Calculated properties

Sn2Te (space group P63/mmc, no. 194) by optB86b-vdW => D(E) averaged from about 0.2 eV below to about 0.2 eV above EF 0.465 states/eV per atom
6H-SiC (space group P63mc), +0.8% biaxial strain in the (0001) plane by PET-OMat-S (machine-learned potential) => strain energy Es 2.357 meV per atom, mean in-plane stress (negative in compression) 4.421 GPa
Ag2GeSiSe4 (space group Fmm2, no. 42) by LDA => heat of formation -0.17 eV per atom
IrAg3 (space group Cmmm, no. 65), keeping the IrRh3 lattice by r2SCAN => dimensionless electron–phonon coupling λel-ph 0.248, conduction-electron mean free path at room temperature 16.43 nm
In6Si5 (space group R-3c) by LDA (remark: doubtful: it includes the strain energy of another functional's geometry) => heat of formation 0.27 eV per atom
Al6PAs2Sb3 (space group P3m1, no. 156) by SCAN+rVV10 => average volume per atom 25.4 Å^3/atom
Cd3Zn3S2Te4 (space group P3m1, no. 156), under +3.38% shear between [1-100] and [0001] by LDA => calculated band-gap energy 0.00 eV
TaGa (space group Cmmm, no. 65) by r2SCAN (remark: doubtful) => D(E) averaged from about 0.2 eV below to about 0.2 eV above EF 0.348 states/eV per atom